First-principles data

Formula; System; Theory; Remark; Transition level above valence band of GaN (+2/0) [eV]
O on N's site with added H near the interface of Al2O3 on GaN(0001); 0.9 Å into the GaN from interface 1, the Ga face, (0001), of GaN against Al2O3; TASK; "one site in one model; the same calculation in HSE06 missed its lab check"; 2.27